First-principles data

## Y3Cl7 (space group No. 156)
r2SCAN+D4 results
E_form: -2.4 eV per atom

## YHgPb (space group No. 139)
r2SCAN results
E_form: -0.5 eV per atom

## Ba(BH4)2 (space group R-3)
r2SCAN results
E_form: -0.4 eV per atom

## CsHgScSe3 (space group No. 63)
r2SCAN results
E_form: -1.3 eV per atom

## PbLa2S4 (space group No. 17)
r2SCAN+rVV10 results
E_form: -2.0 eV per atom

## NbMoS3 (space group No. 11)
r2SCAN results
E_form: -1.0 eV per atom

## Tl2GeI4 (space group P21212)
r2SCAN+rVV10 results
E_form: -0.5 eV per atom

## Ca2NbN3 (space group No. 2)
r2SCAN results
E_form: -1.4 eV per atom